crystal; symmetry; case; functional; remark; result
A15 Nb3Pt; -; substitutional Cu impurity at the Pt site, 1 in 8; GGA-PBEsol; -; average DOS within approximately ±0.4 eV of the Fermi level 1.056 states/eV per atom
rhombohedral Ti3PtSe6; No. 148; neutral O at an interstitial site, 30-atom cell; HSE; doubtful: the average over energy may be far from the value at the Fermi level itself, and can even change the other way; average DOS within approximately ±0.4 eV of the Fermi level 0.325 states/eV per atom
MnNi3; I4/mmm; neutral Mn-on-Ni antisite (site 2 of 2), 32-atom cell; GGA-PBEsol; "not the ground state; doubtful"; "average DOS within approximately ±0.4 eV of the Fermi level 1.469 states/eV per atom; spin polarization near the Fermi level 19.76 %; total spin moment per cell 23.18 Bohr magnetons; largest single-site spin moment (m_max) 2.744 Bohr magnetons"
rhombohedral Ni2CuAl2; No. 160; -; HSE; -; average DOS within approximately ±0.4 eV of the Fermi level 0.327 states/eV per atom
tetragonal Ti6RuCu5; No. 99; neutral Cu monovacancy (site 3 of 5), 48-atom cell; r²SCAN; -; average DOS within approximately ±0.4 eV of the Fermi level 0.686 states/eV per atom
Sr3Ca4Zn; P4/mmm; neutral C interstitial, 32-atom cell; HSE; -; average DOS within approximately ±0.4 eV of the Fermi level 0.853 states/eV per atom
C15 ZrCo2; -; substitutional Ta impurity at the Zr site, 1 in 8; optB88-vdW; -; average DOS within approximately ±0.4 eV of the Fermi level 1.270 states/eV per atom
Ca2Ir4InGe3; C222; Co substituting for Ir (site 1 of 3), 1 in 12; HSE; -; average DOS within approximately ±0.4 eV of the Fermi level 0.318 states/eV per atom
tetragonal VCuZn6; No. 123; neutral vanadium-on-Zn antisite (next to 2 Cu, 2 V and 8 Zn), 32-atom cell; BEEF-vdW; -; average DOS within approximately ±0.4 eV of the Fermi level 0.478 states/eV per atom
LaHfNbN3; P21/m; neutral Nb vacancy, 24-atom cell; r²SCAN+SOC; -; average DOS within approximately ±0.4 eV of the Fermi level 0.244 states/eV per atom
tetragonal PbTe3; No. 129; substitutional Se impurity at the Te site (next to 6 Te), 1 in 24; HSE; -; average DOS within approximately ±0.4 eV of the Fermi level 0.358 states/eV per atom
tetragonal Ca2MgPt4Al3; No. 115; substitutional In impurity at the Mg site, 1 in 4; r²SCAN; -; average DOS within approximately ±0.4 eV of the Fermi level 0.451 states/eV per atom
monoclinic ScMnCo2C; No. 10; neutral Sc monovacancy, 30-atom cell; GGA-PBEsol; -; "average DOS within approximately ±0.4 eV of the Fermi level 0.762 states/eV per atom; spin polarization near the Fermi level -39.87 %; total spin moment per cell 14.85 Bohr magnetons; largest single-site spin moment (m_max) 1.705 Bohr magnetons"
tetragonal La8As5P; No. 82; substitutional Sb impurity at the As site (site 2 of 2), 20% Sb; HSE; -; average DOS within approximately ±0.4 eV of the Fermi level 0.666 states/eV per atom
YSi2; P6/mmm; Sb substituting for Si, 1 in 24; rMS-RPBEl; -; average DOS within approximately ±0.4 eV of the Fermi level 0.505 states/eV per atom
trigonal Ni2In2Bi; No. 156; -; HISS; -; average DOS within approximately ±0.4 eV of the Fermi level 0.348 states/eV per atom
Sr2RuCo3Ge4; C222; Fe substituting for Co (site 2 of 3), 1 in 9; r²SCAN; -; average DOS within approximately ±0.4 eV of the Fermi level 0.541 states/eV per atom
cubic WCr3; No. 225; neutral O at an interstitial site, 32-atom cell; HSE; doubtful; average DOS within approximately ±0.4 eV of the Fermi level 0.437 states/eV per atom
Zr2Si; I4/mcm; Ni substituting for Si, 1 in 8; HSE; -; average DOS within approximately ±0.4 eV of the Fermi level 0.534 states/eV per atom
cubic V6WSi; No. 200; substitutional Mo impurity at the vanadium site, 1 in 24; r²SCAN+SOC; -; average DOS within approximately ±0.4 eV of the Fermi level 0.843 states/eV per atom
tetragonal Sr2MgIr4Ge3; No. 115; -; HSE12s; -; average DOS within approximately ±0.4 eV of the Fermi level 0.304 states/eV per atom
TiMoReS6; -; neutral Mo-on-S antisite (next to 1 Re and 2 Ti) in a sheet, 27-atom cell; GGA-PBEsol; -; average DOS within approximately ±0.4 eV of the Fermi level 0.170 states/eV per atom
tetragonal CsCu4S3; No. 123; substitutional Mn impurity at the Cu site, 1 in 16; GGA-PBEsol; -; "average DOS within approximately ±0.4 eV of the Fermi level 0.418 states/eV per atom; spin polarization near the Fermi level 20.97 %; total spin moment per cell 3.601 Bohr magnetons; largest single-site spin moment (m_max) 3.358 Bohr magnetons"
tetragonal SrPd2SiAs; No. 107; neutral Pd self-interstitial, 25-atom cell; optB88-vdW; -; average DOS within approximately ±0.4 eV of the Fermi level 0.460 states/eV per atom